First-principles data

Task: estimate the PBE result for Bi2ScTiO6 (R3) (remark: doubtful: the cell and its end members may not have kept one structure).
Answer: mixing enthalpy with respect to R3c BiScO₃ and R3c BiTiO₃ 13.42 meV per atom